r²SCAN on r²SCAN+rVV10 geometries gives a Si atom (in a molecule with no bond to the surface; bonded to C and 3 Cl) of intact adsorbed Si(nPr)Cl3 on amorphous SiO2 with 4.1 OH per nm² (coverage 0.69 per nm²) (remark: one small patch, and a learned potential made the glass; the surface is metastable, as it has a lower form) a Bader charge of Si (ground state) of 2.83 e, a Bader charge of Si (with the core hole, counting its charge) of 2.08 e and an adsorbate's gain of Bader electrons with the core hole (which overstates the charge transfer) of 0.06.
TASK predicts that H_i at the a-SiO$_{2}$/a-InGaZnO$_{4}$ interface (model no. 2) (5.0 Å inside a-SiO$_{2}$ from interface 2, coordinated by 1 O (q = +1) or 1 Si (q = -1)) (remark: one site in one model; one charge is only metastable; the same calculation in HSE06 missed its lab check) has a transition level above valence band of amorphous InGaZnO4 (+1/0) of 4.70 eV and a transition level above valence band of amorphous InGaZnO4 (+1/-1) of 2.79 eV.
scalar-relativistic PBE0 predicts that a neutral Ag atom interacting with a neutral Re atom in vacuum (lowest-energy state found, with respect to the isolated atoms) (remark: not checked against measurements; lacks spin-orbit coupling, which matters here) has an interaction energy (1.1 Å apart) of 159.2 eV, an interaction energy (1.2 Å apart) of 101.2 eV, an interaction energy (1.3 Å apart) of 65.26 eV, an interaction energy (1.4 Å apart) of 42.69 eV, an interaction energy (1.5 Å apart) of 28.01 eV and an interaction energy (1.6 Å apart) of 18.33 eV.
PBE0-D3(BJ)/SMD//B3LYP-D4 with no outer waters and a literature proton hydration energy gives the aqueous hydrolysis step [SbF$_{2}$(OH)$_{2}$]⁻ + H$_{2}$O → [SbF$_{2}$(OH)$_{3}$]²⁻ + H⁺ (remark: the same calculation in ωB97M-V/SMD missed its lab check; the method's mean absolute error on like measurements is 4.1 log units) a pKa at 25 °C of 24.7.
r²SCAN with HSE06 band edges + a hydrogenic model with r²SCAN's band mass gives an interstitial phosphorus atom (P$_{\mathrm{i}}$) in wurtzite InN (remark: an unsure finite-size correction; a lower state may be missing; this method missed its lab check) a transition level above valence band (+1/0) of 0.67 eV and a transition level below conduction band (+1/0) of 0.01 eV.
r2SCAN gives substitutional Nb on the Rh sublattice at an anti-phase boundary on (110) in RhAl [Pm$\bar{3}$m] (fault vector 1/2[1$\bar{1}$1], slid laterally off the ideal configuration) (remark: not checked against measurements; the guest's magnetic state differs between sites) a segregation energy (on the site nearest the fault plane, negative if bound) of -0.635 eV.
r²SCAN on r²SCAN+rVV10 geometries gives a free-standing (011) film of 8 cation layers cut from polar orthorhombic (Pca21) ZrO2 (polar axis c, with 3 × (O replaced by 2 F) on each face per 38 Å² cell) (remark: not checked against measurements; includes the effect of the field from its faces' net charge; rough, as the bare film leaves this phase) an energy change from the bare film (per O replaced by 2 F, taking up HF and giving off H2O, negative if favorable) of -1.669 eV.
PBEsol on HSE06 geometries gives a vacant oxygen site (VO) in theta-Al$_{2}$O$_{3}$ (charge -1, spin 1/2, on the O site with 3 Al at a mean 1.79 Å, about Cs symmetry, nucleus: O with 3 Al at 1.81 to 1.86 Å, 4.18 Å from the atom with the most spin, mean of 2 alike) an isotropic ¹⁷O hyperfine coupling a of -17.9 MHz, an axial ¹⁷O hyperfine coupling b (A∥ = a + 2b) of -3.20 MHz, a quadrupole coupling eQVzz/h of ¹⁷O of 2.35 MHz and a net spin on the atom (in its Voronoi cell) of 0.025 electrons.
r2SCAN gives a Ga atom (neighbours O at 1.84, 1.85, 1.87 and 1.87 Å; nearest metal Zn at 2.80 Å; 5.1 Å from the defect) at an O vacancy (charge +1; the missing O was bonded to 3 Ga; nearest metals Ga at 2.0 Å, Ga at 2.4 Å, Ga at 2.5 Å, Ga at 3.1 Å and Zn at 3.5 Å) in amorphous Ga-Zn oxide (Ga:Zn = 5:1) (remark: not checked against measurements; a learned potential made the glass; this method's Ga and In couplings were 30 to 70% too small in two measured radicals; the isotropic part lacks core polarization; this form is never the stable one in HSE06) an isotropic ⁶⁹Ga hyperfine coupling of 111 MHz, a principal ⁶⁹Ga hyperfine value (smallest in size) of 107 MHz, a principal ⁶⁹Ga hyperfine value (middle in size) of 108 MHz and a principal ⁶⁹Ga hyperfine value (largest in size) of 117 MHz.
r²SCAN+rVV10 gives Ni adatom on a free-standing 1H-MoTe$_{2}$ monolayer with a V_Te2 column vacancy (top and bottom Te of the same column missing) (at the transition state for crossing the sheet) a distance from the sheet's mid-plane of 1.17 Å, a Bader charge of Ni of -0.35 e, a Hirshfeld moment of Ni of 0.47 μB, a net spin moment of 0 μB, a shortest Ni-Mo distance of 2.36 Å and a deformation energy of the sheet of 1.59 eV.
harmonic transition-state theory on rev-vdW-DF2 predicts that the surface reaction Rh(CH$_{2}$CHCH$_{2}$)$_{3}$(ads) → Rh(CH$_{2}$CHCH$_{2}$)$_{2}$(ads) + CH$_{2}$CHCH$_{2}$(ads) on NH-covered Rh(111) (3.8 NH per nm²) (A = 1.57 nm²) (remark: this method missed its lab check on clean surfaces' barriers; any barrier to entering the layer is left out; only an estimate, as no saddle converged; may be too fast, as any rise to the separated fragments isn't counted) has a log10 of the reaction probability per collision from the gas (300 °C, if the layer doesn't block it) of -0.2.
PBE0-D3(BJ)//ωB97X-D3(BJ) gives dissociative ionization of gas-phase SbBr$_{2}$ by electron impact to give SbBr⁺ + Br + 2e⁻ (remark: not checked against measurements) a thermochemical threshold energy at 0 K of 10.98 eV.
HSE06 on r²SCAN geometries predicts that a Ga atom (bonded to 5 O; to 4 O without the defect; 2.60 Å from the defect) at interstitial H (charge -1; as a hydroxyl; nearest metals Ga at 2.6 Å, Ga at 2.7 Å, Zn at 2.8 Å, In at 2.9 Å and In at 3.0 Å) in a-InGaZnO$_{4}$ (low density, 5.53 g/cc) (remark: such values missed their lab check; a learned potential made the glass; metals trap two of the electrons, and in HSE06 such forms are almost never as stable as charge +1; includes a lasting rearrangement of the glass) has a quadrupole coupling C_Q of ⁷¹Ga of -17.8 MHz.
HSE06 gives sodium incorporated on the germanium sublattice (NaGe) in ordered Ge$_{0.25}$Si$_{0.75}$ [P$\bar{4}$m2] (atomically ordered alloy) a distance from the Na atom to its nearest neighbour, Si (charge +1) of 2.70 Å, a displacement of the Na atom from the lattice site (charge +1) of 0.77 Å, a distance from the Na atom to its nearest neighbour, Si (charge 0) of 2.76 Å, a displacement of the Na atom from the lattice site (charge 0) of 1.01 Å, a distance from the Na atom to its nearest neighbour, Si (charge -1) of 2.73 Å and a displacement of the Na atom from the lattice site (charge -1) of 1.01 Å.
LDA gives a stack of MoSe2, MoSe2 and WSe2 (bottom to top) in AbA BcB CbC stacking (stacking notation starts at the bottom, capitals mark anions, common in-plane lattice imposed on the layers) (remark: not checked against measurements) a lattice constant of 3.247 Å, an electrostatic potential step (vacuum above minus below) of -24.2 mV and an out-of-plane 2D polarization (positive upward) of -0.214 pC/m.
RPBE on r²SCAN geometries predicts that Rh substituting for Ag at the (111) coherent twin boundary in Ag [Fm$\bar{3}$m] (remark: not checked against measurements) has a segregation energy (on the site nearest the fault plane, negative if bound) of 0.021 eV and a segregation energy (on the lowest site near the fault, negative if bound) of 0.013 eV.